Calculated properties

α-cristobalite SiO2(101) with 4.9 single silanols per nm², band of the O-H stretch of weakly hydrogen-bonded OH bonded to Si (the lower in wavenumber of 2 such; 3 modes per cell) at the reacting site before the step O-H* + Si(nPr)(OMe)3 → O-Si(OMe)3* + C3H8, 1.6 nm² cell by DFT-PBEsol (remark: not checked against measurements) → integrated IR absorption intensity per cell, polarised along the surface normal 42 km/mol
anatase TiO2 in I41/amd, Mg on Ti's site next to N on O's site, charge 0, C1 symmetry, local vibrational mode: the only one, mainly a stretch of O-N by DFT (r2SCAN) → fractional contribution to the kinetic energy of the mode from one oxygen atom located 1.37 Å from the defect nitrogen 0.50, fractional contribution of the defect's nitrogen atom to the kinetic energy of the mode 0.49, vibration angle of the defect's N atom with respect to the c-axis 49 degrees
BN in F-43m, C on N's site next to Si on B's site, charge +1, spin 1/2, about C3v symmetry, nucleus: N with 4 B at 1.56 Å, 4.24 Å from the atom with the most spin, mean of 3 alike by r²SCAN on HSE06 geometries (remark: probably depends on the cell's size; in a test radical the isotropic part was over 25% off the all-electron value) → ¹⁴N isotropic hyperfine coupling constant 1.17 MHz, axial part b of the ¹⁴N hyperfine interaction (A∥ = a_iso + 2b) 1.06 MHz
Zn at the coincidence boundary between Mo (110) and TiN (001), interfacial solute density of one atom per 0.84 nm², 12:10 surface cells in coincidence at 26.2°, TiN side strained by -1.9% and -4.1% by DFT (r2SCAN) (remark: this method missed its lab check; an idealized interface, with no sites tried inside the TiN; the fracture surfaces are metastable) → Δ(2γ_int) per solute atom in the Rice-Wang model, solute on the Mo fracture surface (negative = embrittling) -1.65 eV, change in work of separation per area for cleavage that leaves the solute on molybdenum -0.31 J/m²
cubic GaAs, complex formed by a N-for-As substitution and a Sn-for-Ga substitution, q = 0, S = 1/2, approximately C_3v symmetry by r²SCAN on HSE06 geometries (remark: a mean over unlike nuclei or directions) → total arsenic spin population 0.41 electrons, total gallium spin population 0.20 electrons, total nitrogen spin population 0.20 electrons, total tin spin population 0.19 electrons
ScAl in Pm-3m, Ti on Al's site, rich limits set by the pure elements or spontaneous vacancies, ignoring other compounds by PBEsol on r²SCAN geometries (remark: not checked against measurements) → defect formation energy of dissolved Ti, Sc-rich chemical potentials, bulk Ti reference -0.31 eV, defect formation energy of dissolved Ti, Al-rich chemical potentials, bulk Ti reference 0.62 eV
wurtzite AlN in P63mc, Ta-for-Al substitution, net charge: +1, unpaired electrons: 1 by DFT-PBEsol (remark: from a small supercell, whose images affect the defect strongly; the force constants are rough; sensitive to a small gap between the defect's levels) → Ta–N bond-stretching stiffness for each of the 2 N atoms closest to Ta 13.8 eV/Å², Ta–N stretching force constant for the 3rd nearest N atom 14.6 eV/Å², Ta–N stretching force constant for the 4th nearest N atom 10.8 eV/Å²
a shorted capacitor of polar (Pca21) Hf0.5Zr0.5O2 (001) between Ti-ended TiN(111) electrodes, 8 cation planes thick, ordered alloy, rock-salt TiN strained to fit the film, abrupt single-domain model, polarization counted from cubic fluorite, polarized from bottom to top, with one added H atom in the top electrode, one per 79 Å², neutral cell, planes counted from the interface that the polarization points away from by r²SCAN+rVV10 (remark: not checked against measurements; the film became distorted at an interface) → shift of the local bands in cation layer 1 caused by the defect, measured from the Fermi energy 0.00 eV, shift of the local bands in cation layer 2 caused by the defect, measured from the Fermi energy -0.01 eV, shift of the local bands in cation layer 3 caused by the defect, measured from the Fermi energy -0.01 eV, shift of the local bands in cation layer 4 caused by the defect, measured from the Fermi energy -0.02 eV, shift of the local bands in cation layer 5 caused by the defect, measured from the Fermi energy -0.02 eV, shift of the local bands in cation layer 6 caused by the defect, measured from the Fermi energy -0.02 eV
Al(NMe2)3 adsorbed on Si(111), with one H on each top Si atom, coverage 0.87 per nm², intact by r²SCAN+rVV10 → Bader charge on the adsorbate (net, positive for electron loss) 0.01 e, adsorption-induced vacuum level shift -0.20 eV
Mg3CdTe4 in P-43m, Ge-for-Mg substitution, ordered alloy by DD-RSH-CAM → PL band width W(300 K) for electron capture by the +1 state 0.33 eV
surface reaction MoO2Br2_ads → MoO2Br_ads + Br_ads on Mo(321) with 7.2 × 10¹⁴ cm⁻² of preadsorbed CH3, lateral cell area: 1.11 nm² by r²SCAN+rVV10//rev-vdW-DF2 (remark: the same calculation in rev-vdW-DF2 missed its lab check on clean surfaces' barriers; the layer rearranges into a higher form than its reference, and a lower one may exist; the search may have missed a lower arrangement of the layer; further bonds break past the saddle) → barrier height from the adsorbed reactant to the transition state 0.77 eV, ETS relative to the gas-phase reactant -3.43 eV
monoclinic HfO2 (-111) surface after fluorination (18.3 × 10¹⁴ F atoms/cm²), Mg atom (bonded to 6 C, and to F of the surface) of intact adsorbed MgCp2, θ = 0.76 nm⁻² by PBEsol ΔSCF on r²SCAN+rVV10 geometries (remark: its lab check passed, but had no case like this; the surface is metastable, as it has a lower form; partly dissociated, with a bond stretched by over 18%; its calibration, in a metal, may not carry over; a bond of the surface opens) → BE(Mg 2p3/2) relative to E_vac of the surface prior to adsorption (single-line experimental calibration) 57.48 eV